compound; symmetry; theory; calculated G₀W₀ quasiparticle gap (excitonic effects neglected) [eV]
monoclinic Mo2Hg2O7; P2/c; G0W0@r2SCAN, before the exciton; 3.73
monoclinic GeSeS; P2_1/c; G0W0@r2SCAN, before the exciton; 3.40
tetragonal Hf3SiO8; I-42m; G0W0@r2SCAN, before the exciton; 6.92
rhombohedral ScMg2SbO6; R3; G0W0@r2SCAN, before the exciton; 6.64
lithium niobite (NbLiO2); -; G0W0@r2SCAN, before the exciton; 2.50
orthorhombic GaMgF5; C222_1; G0W0@r2SCAN, before the exciton; 11.05
cubic Zn3CdS4; P-43m; G0W0@r2SCAN, before the exciton; 3.16
orthorhombic Al4CO4; Cmc2_1; G0W0@r2SCAN, before the exciton; 6.25
zircon-type HfSiO4; -; G0W0@r2SCAN, before the exciton; 8.22
triclinic Al2BaSiS6; P1; G0W0@r2SCAN, before the exciton; 4.67
triclinic C17H17O2N; P-1; G0W0@r2SCAN, before the exciton; 5.09
tetragonal InLiO2; -; G0W0@r2SCAN, before the exciton; 3.92
tetragonal In2Ba3O5Cl2; I4/mmm; G0W0@r2SCAN, before the exciton; 3.43
tetragonal Zn5SeS4; I-4m2; G0W0@r2SCAN, before the exciton; 3.27